First-principles data

trigonal ZnSe (P3m1), at the lattice parameters of ZnS | PBEsol0 | calculated band gap Eg: 3.68 eV; vs measured: unstrained ZnSe (F-43m): band gap 2.8 eV (bulk)
orthorhombic AgAuSn8 (C222), under biaxial strain of +1% in the (100) plane | PET-OMat-S (machine-learned potential) | minimum optical phonon frequency ω_min at the Γ point (imaginary modes negative): 24.89 cm-1
monoclinic Rb3Tl2InO6 (C2/m) | DSH | calculated band gap Eg: 3.39 eV
B4P3Sb (Amm2), +1.5% uniaxial strain along [001], other dimensions held | GFN1-xTB (tight binding) | strain energy Es: 2.440 meV atom⁻¹ | σ_uniaxial (tensile > 0): 3.955 GPa
monoclinic BaSrCdSb2 (Cm) | B3LYP+SOC | ω_max(Γ) of the simulation cell: 131.7 cm-1 | energy of mixing ΔE_mix (reference states: Ba2CdSb2 and Sr2CdSb2, both in space group Cmc21): 4.966 meV atom⁻¹
NbAuAl2 (P4/mmm), -1% biaxial strain in the (100) plane | rMS-RPBEl | volume per atom: 16.0 A^3/atom
Ag2InGaSe4 (I-4) | GGA-PBEsol | bulk modulus B: 57 GPa
rhombohedral InGaO3 (R3c), under biaxial strain of +0.75% in the (0001) plane | r2SCAN+D3(BJ)-ATM | calculated Eg (direct): 2.429 eV; vs measured: unstrained InGaO3 (β-Ga2O3 type, C2/m): band gap 3.3 eV (approximate)
triclinic Cr4Mg (P-1) | HSE | calculated band gap Eg: 0.00 eV
rhombohedral Ge4SSeTe2 (R3m), under biaxial strain of -1% in the (0001) plane | PET-OMat-S (machine-learned potential) | volume per atom: 25.2 A^3/atom
trigonal InScAl6N8 (P3m1) | HISS | calculated band gap Eg: 3.26 eV
trigonal LiScSTe (P3m1) | LDA (VWN) | calculated band gap Eg: 0.85 eV
tetragonal TiAu2 (I4/mmm) | HSE | near-Fermi-level density of states (DOS, window half-width ≈ 0.2 eV): 0.314 states/eV per atom | spin polarisation near the Fermi level: 32.56 % | maximum local spin moment: 0.667 μB
monoclinic HfTaNbC2 (C2) | r²SCAN | calculated band gap Eg: 0.00 eV
tetragonal KNaCdSnS4 (I-4) | PET-MAD-S 1.6 (machine-learned potential) | bulk modulus B: 28 GPa
monoclinic CdHg3TeSe3 (Cm) | GGA-PBEsol | polycrystalline shear wave velocity: 1.384 km s⁻¹ | elastic-constant Debye temperature TD: 149.3 K
Rb5LiSOTe (P4mm) | SevenNet-l3i5 (machine-learned potential) | Voigt–Reuss–Hill shear modulus: 4.40 GPa | E_Hill: 12.05 GPa | elastic stiffness constant C11: 25.59 GPa | elastic stiffness constant C12: 7.37 GPa | elastic stiffness constant C13: 11.84 GPa | elastic stiffness constant C33: 24.34 GPa
cubic Pb2AlTaO6 (Fm-3m) | GGA-PBEsol | volume per atom: 12.0 A^3/atom
Ta2Se3 (P21/m) | PET-OMat-S (machine-learned potential) | minimum optical phonon frequency ω_min at the Γ point (imaginary modes negative): 65.56 cm-1
WC-type HfS (P-6m2) | AM05 | near-Fermi-level density of states (DOS, window half-width ≈ 0.4 eV): 0.127 states/eV per atom
B2 CoAl, under biaxial strain of +2% in the (111) plane | HSE03 | calculated band gap Eg: 0.00 eV; vs measured: unstrained CoAl (Pm-3m): band gap 0 eV (metallic, no gap)
hexagonal MoPd3 (P63/mmc) | r²SCAN (remark: without LO-TO splitting) | highest optical phonon frequency at Γ: 233 cm-1
tetragonal Co4Rh (I4/m) | r²SCAN | near-Fermi-level density of states (DOS, window half-width ≈ 0.2 eV): 0.784 states/eV per atom | spin polarisation near the Fermi level: -64.01 % | maximum local spin moment: 2.018 μB
Pb6SSe5 (C2/m), +1% biaxial strain in the (100) plane | HSE | calculated Eg (direct): 0.837 eV | strain energy Es: 1.367 meV atom⁻¹ | average in-plane normal stress (+ tensile, − compressive): 0.752 GPa
B6Sb5P (P31m), +4.5% shear strain between [11-20] and [0001] | GGA-PBEsol | calculated band gap Eg: 0.62 eV
rhombohedral KBiSSe (R3m) | GGA-PBEsol | static dielectric constant κ: 32.5
Zn3Al (C2/m), +1% biaxial strain in the (010) plane | GGA-PBEsol | near-Fermi-level density of states (DOS, window half-width ≈ 0.2 eV): 0.293 states/eV per atom | mean Fermi velocity ⟨vF⟩: 13.39 10⁵ m/s
tetragonal Pt2Cu5Ni (I4/mmm), under biaxial strain of +2% in the (100) plane | LDA | calculated band gap Eg: 0.00 eV
In4N2PAs (I-4), +3% biaxial strain in the (001) plane | vdW-DF2 | volume per atom: 23.4 A^3/atom
Al4GaN3O3 (Pmm2) | HSE | isotropic aggregate VP: 8.024 km s⁻¹ | polycrystalline shear wave velocity: 4.448 km s⁻¹ | elastic-constant Debye temperature TD: 653.1 K
hexagonal Ni2Ge (P63/mmc), under biaxial strain of +0.5% in the (11-20) plane | r²SCAN | unit-cell edge length c: 5.056 Å | D_calc: 9.102 g/cc | mean NN distance: 2.373 Å | shortest Ge–X distance (X in the first shell): 2.295 Å | longest Ge–neighbour distance in the first coordination sphere: 2.645 Å | ε⊥ (normal to the (11-20) plane): -0.536 %; vs measured: unstrained Ni2Ge (NiAs type, P63/mmc): a = 3.95, c = 5.04 Å (composition may deviate from nominal)
hexagonal KCdP (P-6m2) | r²SCAN | minimum optical phonon frequency ω_min at the Γ point (imaginary modes negative): 94.16 cm-1 | orientation-averaged phonon thermal conductivity at room temperature: 2.203 W/m·K | lattice thermal conductivity perpendicular to the c axis at room temperature: 2.763 W/m·K | κL along the c axis at room temperature: 1.083 W/m·K | average κL at room temperature (isotopically pure): 2.232 W/m·K